Computed values

According to r2SCAN, migration of the Na interstitial in cubic zirconium carbide ZrC [Fm3̄m, cubic] (remark: not checked against measurements) has an E_m (3D) of 1.18 eV and a transition-state solution energy of Na, highest saddle, vs. elemental bulk Na of 8.82 eV.